HfZrO4 (Cmmm) | GGA-PBEsol | enthalpy of formation: -3.56 eV per atom
SnAl4MgN6 (Cm) | PET-OMAD-S (machine-learned potential) | enthalpy of formation: -1.13 eV per atom
Nb2Al2Sr3BaO12 (I4mm) | RPBE (remark: doubtful: it includes the strain energy of another functional's geometry) | enthalpy of formation: -2.70 eV per atom
AlHf6SiC4 (P-6m2) | PET-OMat-S (machine-learned potential) | enthalpy of formation: -0.88 eV per atom
CdCa5O6 (Cm) | GGA-PBEsol | enthalpy of formation: -2.64 eV per atom
V2ZrSSe5 (P3m1) | PBE+D3(BJ) | enthalpy of formation: -0.92 eV per atom
KFeTe2 (C2/c) | GGA-PBE | enthalpy of formation: -0.47 eV per atom
rammelsbergite (nickel diarsenide) | PET-OMat-S (machine-learned potential) | enthalpy of formation: -0.26 eV per atom
MoGeSi (Pmc2_1) | GGA-PBEsol | enthalpy of formation: -0.39 eV per atom
Fe4O5 (Cmcm) | GGA-PBE (remark: not the ground state) | enthalpy of formation: -1.01 eV per atom
AgOsS3 (R3c) | WC | enthalpy of formation: -0.03 eV per atom
GeZr2O6 (C222) | MACE-MPA-0 (machine-learned potential) | enthalpy of formation: -2.75 eV per atom
bismuth cobaltite (Pnma) | PBE+U | enthalpy of formation: -1.42 eV per atom
AgCo4Rh (P-6) | RPBE | enthalpy of formation: 0.22 eV per atom
InBiH6 (Fm-3m) | PET-OMAD-S (machine-learned potential) | enthalpy of formation: 0.37 eV per atom
Ge3C (P3m1) | PET-OMAD-S (machine-learned potential) | enthalpy of formation: 0.50 eV per atom